First-principles data

Calculations on Sr2Ag2Ge in C2/c with SOGGA yield a DOS near E_F (about ±0.2 eV) of 0.254 states/eV per atom.